formula & case & functional & remark & result \\
\hline
W on the Ti site at the (113) twin boundary in C54 TiSi2 & one solute atom per 0.72 nm², Miller indices for the setting with short a, intermediate b and long c & r2SCAN meta-GGA & not checked against measurements & segregation energy at the most stable site, relative to a substitutional site in bulk TiSi2 (negative = favorable segregation) 0.02 eV \\
Ti substituting for Si at the coincidence interface of C54 TiSi2(001) with Si-terminated 3C-SiC(111) & substituting on the most open Si site, one antisite atom per 0.59 nm², matched at 3:7 surface cells, rotated by 10.7°, SiC strained by 1.6% and 1%, with a the shortest axis and c the longest & r2SCAN meta-GGA & not checked against measurements; an idealized interface, with no sites tried inside the SiC & segregation energy relative to a substitutional site in bulk TiSi2 (negative = favorable segregation) -2.12 eV \\